First-principles data

Task: estimate the HSE06 ΔSCF on r²SCAN geometries result for a Ga atom (with a share of the trapped electrons; neighbours O at 1.86, 1.91 and 1.93 Å; nearest metal Ga at 2.54 Å; 3.04 Å from the defect) at interstitial H (charge -1; as a hydroxyl; nearest metals Ga at 2.3 Å, Ga at 2.3 Å, Zn at 3.0 Å, Ga at 3.0 Å and Ga at 3.1 Å) in amorphous Ga-Zn mixed oxide with a molar Ga-to-Zn ratio of 5:1 (remark: not checked against measurements; a learned potential made the glass; the structure isn't a minimum in HSE06; metals trap two of the electrons; without the cell's charged background, about 0.2 eV higher per unit of positive charge).
Answer: core-level Ga 2p binding-energy shift (relative to its element's mean in the defect-free film) -0.57 eV